Task: estimate the PBEsol on HSE06 geometries result for O-site C in monoclinic ZrO₂ [#14] (charge +1, spin 1/2, on the O site with 3 Zr at a mean 2.09 Å, about C1 symmetry, nucleus: Zr with 6 O at 2.05 to 2.30 Å and 1 C at 2.50 Å, 2.5 Å from the atom with the most spin) (remark: this charge is never the stable one; the isotropic part is numerically unsure by about 3 MHz; the isotropic part lacks core polarization).
Answer: ⁹¹Zr isotropic hyperfine coupling constant -51.9 MHz